formula  case  theory  remark  thermodynamic energy threshold E_thr at 0 K [eV]
gas-phase dissociative electron attachment e⁻ + nBuOH → CH3CH2CH2CHOH + H⁻  parent molecule: 1-butanol  r2SCAN-D4//ωB97X-D3(BJ)  not checked against measurements  3.09
gas-phase dissociative ionization e⁻ + Zr(MeCp)Me(OMe) → Zr(MeCp)Me + OCH3⁺ (rearranged) + 2 e⁻  -  B2GP-PLYP-D3(BJ)//ωB97X-D3(BJ)  not checked against measurements  12.38
the gas-phase dissociative electron attachment e⁻ + Pt(CO)3(PH3) → Pt(CO)3⁻ + PH3  -  PBE0-D3(BJ)//ωB97X-D3(BJ)  not checked against measurements  -0.68
fragmentation of an isolated Si(SiH3)F molecule into SiF⁻ and SiH3 upon electron attachment  -  B2GP-PLYP-D3(BJ)//ωB97X-D3(BJ)  not checked against measurements  1.57
gas-phase dissociative ionization e⁻ + HfCp2(OH) → HfCp(OH)⁺ + Cp + 2 e⁻  -  PBE0-D3(BJ)//ωB97X-D3(BJ)  not checked against measurements  10.31
gas-phase dissociative electron attachment e⁻ + CMe2 → CMe⁻ + CH3  -  r2SCAN-D4//ωB97X-D3(BJ)  not checked against measurements; a ground state's spin is unsure  2.61
the gas-phase dissociative electron attachment e⁻ + CrO2H2 → CrO2H + H⁻  -  B2GP-PLYP-D3(BJ)//ωB97X-D3(BJ)  not checked against measurements; the double hybrid and the other functionals disagree; spin-contaminated  3.95
the gas-phase dissociative electron attachment e⁻ + Zr(NH2)2(NMe2) → Zr(NH2)(NMe2)⁻ + NH2  -  PBE0-D3(BJ)//ωB97X-D3(BJ)  not checked against measurements  4.01